Formula, Case, Theory, Remark, Result
an isolated pair of neutral Tc and I atoms, lowest electronic state found, scalar-relativistic r²SCAN, -, excitation energy from the lowest to the next electron configuration found at 2 Å 0.38 eV; excitation energy from the lowest to the next electron configuration found at 2.2 Å 0.29 eV; excitation energy from the lowest to the next electron configuration found at 2.4 Å 0.01 eV
amorphous indium zinc oxide with an atomic In:Zn ratio of 1:2, "Zn atom (bonded to 3 O at 1.90 to 1.92 Å), quenched structure 2, no defects", HSE06 on r²SCAN geometries, such values missed their lab check; a learned potential made the glass, ⁶⁷Zn C_Q 53.6 MHz
aqueous acid attack by H3O⁺ on cluster-modeled InAs (InCl2(H2O)-AsH2) with hydrolytic In-As bond rupture, "1 M etchant, +3 explicit H2O, hydrolytic cleavage", ωB97M-V/C-PCM//B3LYP-D4, "this method missed its lab check; the change with temperature is unreliable; the metal has fewer neighbors than in many solids, so may react far more easily than its film; the metal may hold too few waters; ωB97M-V's barriers on metals are below measured ones", log10 of the reaction rate per bond in 1/s from the Eyring equation at 80 °C with 1 M etchant -2.3; log10 of the reaction rate per bond in 1/s from the Eyring equation at 160 °C with 1 M etchant -1.4
zincblende AlN with 4.17% of the cations replaced by Ca and 4.17% of the anions by O, "zero external stress, random alloy modelled by one Al46Ca2N46O2 SQS", r2SCAN, the same calculation in HSE06 missed its lab check, computed E_gap (counting any defect levels) 3.32 eV
an O vacancy with added H near the interface of amorphous Al2O3 on amorphous InGaZnO4, 0.2 Å into the amorphous InGaZnO4 from interface 1, HSE06, one site in one model; shallow levels aren't counted; the passivant doesn't stay bonded at the defect; its depth differs with its charge, lowest-formation-energy charge state with the Fermi level at the valence band edge of amorphous InGaZnO4 3 e; most stable charge state when EF lies at the CBM of a-InGaZnO4 1 e
amorphous In-Ga-Zn-O (In:Ga:Zn = 5:1:3), "In atom (bonded to 6 O at 2.12 to 2.44 Å), quenched structure 2, no defects", r²SCAN with semicore states, "such values missed their lab check, which had only other elements; a learned potential made the glass", ¹¹⁵In nuclear quadrupole coupling constant (C_Q) -207 MHz
reaction Ru(acac)2(CO)2* → Ru(CH3C(O)CC(CH3)O)(acac)(CO)2* + H* on Al-terminated RuAl(100), acac: acetylacetonate, harmonic transition-state theory on rev-vdW-DF2, this method missed its lab check on barriers, log10 of the rate constant of the forward reaction in s⁻¹ at 200 °C 6.2; log10 of the rate constant of the forward reaction in s⁻¹ at 300 °C 7.4; log10 of the rate constant of the forward reaction in s⁻¹ at 400 °C 8.4; log10 of the reactive sticking coefficient at 300 °C 0.0
gas-phase bond fission of GaCl3(C2H4) yielding GaCl2(C2H4) + Cl, -, ωB97M-V//ωB97X-D3(BJ), not checked against measurements, bond dissociation energy at 0 K 4.16 eV
self-trapped holes (a peroxide at charge +2) in amorphous In-Ga-Zn oxide (In:Ga:Zn = 1:3:6), "mean over sites at the top of the valence band, Fermi level at the conduction band minimum, against the perfect film", HSE06, "a learned potential made the glass; not checked against measurements, and a related check on crystals missed", formation energy in charge state +2 3.97 eV
HCl(ads) on O-precovered Ir(111) with an O areal density of 5.8 × 10^14 cm⁻², supercell area of 1.03 nm², optB88-vdW//rev-vdW-DF2, the same calculation in rev-vdW-DF2 missed its lab check on clean surfaces; an adsorbed state may be short-lived, E_ads (negative if bound) -0.52 eV; weakening of adsorption relative to the clean surface (positive if weaker) -0.24 eV
amorphous indium gallium oxide with an atomic In:Ga ratio of 1:1, "O atom (bonded to 1 In and 2 Ga; 3.46 Å from the defect) at an O vacancy holding one H (charge +1; as H on metal; the missing O was bonded to 4 In; nearest metals In at 2.2 Å, In at 2.3 Å, In at 2.4 Å, In at 2.5 Å and In at 3.7 Å)", LAK on r²SCAN geometries, such values missed their lab check; a learned potential made the glass, ¹⁷O C_Q 4.52 MHz
Mo(CH3C(CH2)(CH3)N)((CH3)3CN)(N(CH3)2)2 adsorbed on Si-terminated hexagonal MoSi2(10-11), -, rev-vdW-DF2, "this method missed its lab check; some starts fell apart, so it may be short-lived", "formation energy relative to Mo(s), CH4(g), NH3(g) and H2(g) 8.01 eV"